Simulation summary

Crystal & Symmetry & Theory & Result \\
\hline
KCm$_2$F$_8$ & C2/m & DFT (r2SCAN) & μ$_{Cm}$ 6.03 Bohr magnetons \\
C$_4$H$_{10}$N$_{12}$O$_8$ & C2/c & r2SCAN+rVV10 shifted to the HSE06 gap & absorption threshold for vertical transitions at α = 1 μm⁻¹ 4.56 eV; calculated optical absorption onset relative to E$_g$ 0.27 eV; absorption threshold for vertical transitions at α = 10 μm⁻¹ 4.57 eV; α$_{direct}$ at λ = 589 nm 0.00 per μm; theoretical maximum power conversion efficiency of a 0.5 μm thick solar cell from direct absorption 0.0 % \\